Calculated properties

rhombohedral TiHfMg2O6 [R3, #146], under uniaxial strain of -0.75% in the [0001] direction / r2SCAN-L / cell volume per atom: 10.7 Å3/atom